Calculated properties

compound & symmetry & functional & formation energy [eV per atom] & measured \\
\hline
Be₂CuPd & P4/mmm & r²SCAN & -0.32 & - \\
anhydrous sodium alum (NaAl(SO₄)₂) & C2/m & r²SCAN & -2.01 & - \\
Zn₃HgSe₄ & Pmm2 & HSE06 & -0.73 & - \\
BaSrTiO4 & I4mm & r2SCAN+rVV10 & -3.37 & BaSrTiO4 (phase not stated): formation enthalpy = -2276.1 kJ/mol, or -3.37 eV/atom \\
TcZr₃Hf₃Sb₂ & P6̄2m & r²SCAN & -0.57 & - \\
Al₂PtSrSi & I4mm & r²SCAN & -0.84 & - \\
BaSiN₂ & Cmce & LDA & -1.49 & - \\
ThAsBr & Pmmn & r2SCAN+rVV10 & -1.55 & - \\
NbIn₃S₂ & P6̄m2 & rev-vdW-DF2 & -0.64 & - \\
dizinc titanate (Zn₂TiO₄) & Cc & r²SCAN & -2.34 & Zn2TiO4 (Fd-3m): formation enthalpy = -1650 kJ/mol (298 K) \\
ZnSrI₄ & I222 & r2SCAN+rVV10 & -1.26 & - \\
caesium azide (CsN₃) & R3̄m & r²SCAN & -0.17 & CsN3 (I4/mcm): formation enthalpy = -2.4 kcal/mol (298 K) \\
Ta₂O₁₁C₄ & Cmmm & r2SCAN+rVV10 & -1.89 & - \\
PbBi2Nb2O9 & I4/mmm & r²SCAN & -2.13 & - \\
MoLiCsSe₄ & I4̄ & r2SCAN+rVV10 & -0.92 & - \\
Th₂O₂Te & I4/mmm & r²SCAN & -2.89 & - \\
Sr₃Na₂ & P6₃/mmc & r²SCAN & 0.04 & - \\
NbMoSn & Cmcm & r²SCAN & 0.00 & - \\
BiMgPo & R3̄m & r2SCAN+rVV10 & -0.43 & - \\
CsRbSe & P4/nmm & r2SCAN+rVV10 & -1.27 & - \\
NaCl-type strontium monosulfide & - & r²SCAN & -2.48 & formation enthalpy = -472.4 kJ/mol (298 K) \\
WVNaO₆ & R3 & r²SCAN & -2.36 & - \\
ZnCdSi₂As₄ & I4̄2m & r2SCAN+rVV10 & -0.15 & - \\
hexagonal RuZrAs & - & r2SCAN+rVV10 & -0.96 & - \\
Ag₂Ba₃ & I4/mmm & r²SCAN & -0.19 & - \\
TlHS & Cmc2₁ & vdW-DF-cx & -0.21 & - \\
MgGe2As2S2 & R-3m & r2SCAN+rVV10 & -0.60 & - \\
TaScYb₂O₆ & P2₁/c & r²SCAN & -3.48 & - \\
MoNb₂CN₂ & Amm2 & r²SCAN & -0.84 & - \\
Zn₂Rb₂O₃ & Pbam & r²SCAN & -1.42 & - \\
KNaPb2 & R-3m & r2SCAN+rVV10 & -0.22 & - \\
calcium samarium oxyborate (Ca₄SmO(BO₃)₃) & Cm & r²SCAN & -3.22 & - \\